Computed values

compound & symmetry & theory & result \\
\hline
CoCu3Ni4 & P4/mmm & SevenNet-l3i5 (machine-learned potential) & lowest optical-branch frequency at the BZ center (negative for an imaginary mode) 68.42 cm^-1 \\
IrCuCdGa & No. 119 & PET-MAD-S 1.6 (machine-learned potential) & elastic tensor component C44 41.95 GPa; isotropic Poisson ratio (VRH) 0.412; polycrystalline longitudinal sound velocity 3.976 km/s; isotropic aggregate V_S 1.540 km/s; elastic-constant Debye temperature T_D 211.4 K \\